DFT results

tetragonal CuCaN (P4_2/mmc) | DFT-r2SCAN | isochoric specific heat at 298 K: 0.539 J/(g K)